a-Si₃N₄ with 4.3 NH₂/nm² and 4.3 NH/nm², reaction PhSH → SPh* + H* (by S-H scission, opening one of the surface's Si-N bonds; PhSH = benzenethiol), cell footprint 1.16 nm², gas pressure set to 10 Pa / transition-state theory on r2SCAN+rVV10 (remark: this method missed its lab check on sticking probabilities; a lower path may exist; its edge-sharing tetrahedra may be unusually reactive; one patch of a glass that a learned potential made; the slab has a lower form; with estimated vibrations) / log10 of the prefactor of the reaction from the adsorbed state in s⁻¹ at 250 °C 12.1 / log10 of the rate constant from the adsorbed state in s⁻¹ at 250 °C 4.3
amorphous SiO2 with 4.1 OH per nm², reaction O-H* + RuO4 → O-RuO3(OH)* at a full inhibitor layer of butylphosphonic acid (bound by BuPO3H2 + OH* → PC4H10O3* + H2O; 3.4 per nm²), 1.45 nm² cell, gas at 10 Pa / transition-state theory on r2SCAN+rVV10 (remark: not checked against measurements; one patch of a glass that a learned potential made; the slab has a lower form; with estimated vibrations) / log10 of the prefactor of the reaction from the adsorbed state in s⁻¹ at 250 °C 11.2 / log10 of the rate constant from the adsorbed state in s⁻¹ at 250 °C -6.5
amorphous Al2O3 with 7.2 OH per nm², reaction O-H* + HfCl4 → O-HfCl3* + HCl at a full inhibitor layer of acetylacetone (enol) (bound by Hacac + OH* → C5H7O2* + H2O; 3.6 per nm²), 1.11 nm² cell, gas at 10 Pa / transition-state theory on r2SCAN+rVV10 (remark: not checked against measurements; one patch of a glass that a learned potential made; the slab has a lower form; with estimated vibrations) / log10 of the prefactor of the reaction from the adsorbed state in s⁻¹ at 250 °C 13.1 / log10 of the rate constant from the adsorbed state in s⁻¹ at 250 °C -8.8
bare TiN(100) surface, reaction SiPh(OMe)3 → SiPh(OMe)2* + OMe* (SiPh(OMe)3 = trimethoxy(phenyl)silane), cell footprint 1.16 nm², gas pressure set to 10 Pa / transition-state theory on r2SCAN+rVV10 (remark: this method missed its lab check on sticking probabilities; crowded by its periodic images) / log10 of the prefactor of the reaction from the adsorbed state in s⁻¹ at 250 °C 14.6 / log10 of the rate constant from the adsorbed state in s⁻¹ at 250 °C 3.9
amorphous HfO₂ surface bearing 6.7 OH groups per nm², reaction OH* + PhSH → SPh* + H2O (PhSH = benzenethiol), cell footprint 1.19 nm², gas pressure set to 10 Pa / transition-state theory on r2SCAN+rVV10 (remark: this method missed its lab check on sticking probabilities; an approximate top, which may be no true saddle; one patch of a glass that a learned potential made; with estimated vibrations) / log10 of the prefactor of the reaction from the adsorbed state in s⁻¹ at 250 °C 12.1 / log10 of the rate constant from the adsorbed state in s⁻¹ at 250 °C 12.0
bare Cu(111), reaction Zr(NMe2)4 → Zr(NMe2)3* + NMe2* (Zr(NMe2)4 = tetrakis(dimethylamido)zirconium) at a full inhibitor layer of butanethiol (bound by BuSH → C4H9S* + ½ H2; 6.1 per nm²), less one molecule per cell,, 1.48 nm² cell, gas at 10 Pa / transition-state theory on r2SCAN+rVV10 (remark: not checked against measurements; a higher saddle may lie on the way; a surface atom is drawn up, over an unknown barrier; an unconfirmed saddle; with estimated vibrations) / log10 of the prefactor of the reaction from the adsorbed state in s⁻¹ at 250 °C 9.2 / log10 of the rate constant from the adsorbed state in s⁻¹ at 250 °C -26.8
amorphous WO3 with 4.1 OH per nm² (a model of tungsten's native oxide), reaction Ru(cymene)(chd) → C16H21Ru* + H* (by C-H scission; Ru(cymene)(chd) = (1,3-cyclohexadiene)(p-cymene)ruthenium), 1.46 nm² cell, gas at 10 Pa / transition-state theory on r2SCAN+rVV10 (remark: this method missed its lab check on sticking probabilities; a lower path may exist; an electron probably moves on adsorption; one patch of a glass that a learned potential made; the adsorbed molecule is an ion; with estimated vibrations) / log10 of the prefactor of the reaction from the adsorbed state in s⁻¹ at 250 °C 13.5 / log10 of the rate constant from the adsorbed state in s⁻¹ at 250 °C -0.3
bare Ru(0001) slab, reaction [C6H17N2Si]* + Ru(C6H6)(chd) → [C6H17N2Si]Ru(C6H6)* + chd (Ru(C6H6)(chd) = (benzene)(1,3-cyclohexadiene)ruthenium) at a full inhibitor layer of bis(dimethylamino)dimethylsilane (bound by SiMe2(NMe2)2 → SiC6H17N2* + ½ H2; 1.9 per nm²), cell footprint 1.57 nm², gas pressure set to 10 Pa / transition-state theory on r2SCAN+rVV10 (remark: not checked against measurements; from a constrained structure, not a true saddle; the true top may be higher; with estimated vibrations) / log10 of the prefactor of the reaction from the adsorbed state in s⁻¹ at 250 °C 12.9 / log10 of the rate constant from the adsorbed state in s⁻¹ at 250 °C -14.9
bare W(110) slab, reaction HfCp2Me2 → Hf(C5H5)2Me* + Me* (HfCp2Me2 = bis(cyclopentadienyl)dimethylhafnium) at a full inhibitor layer of butylphosphonic acid (bound by BuPO3H2 → PC4H10O3* + ½ H2; 5.4 per nm²), less one molecule per cell,, cell footprint 1.48 nm², gas pressure set to 10 Pa / transition-state theory on r2SCAN+rVV10 (remark: not checked against measurements; from a constrained structure, not a true saddle; its electronic state is in doubt; the inhibitors move aside, over an unknown barrier; the reference layer relaxed to a lower form; with estimated vibrations) / log10 of the prefactor of the reaction from the adsorbed state in s⁻¹ at 250 °C 10.0 / log10 of the rate constant from the adsorbed state in s⁻¹ at 250 °C -45.7
bare Mo(110) slab, reaction MeSH → SMe* + H* (by S-H scission; MeSH = methanethiol), cell footprint 1.12 nm², gas pressure set to 10 Pa / transition-state theory on r2SCAN+rVV10 (remark: this method missed its lab check on sticking probabilities; with estimated vibrations) / log10 of the prefactor of the reaction from the adsorbed state in s⁻¹ at 250 °C 13.8 / log10 of the rate constant from the adsorbed state in s⁻¹ at 250 °C 12.0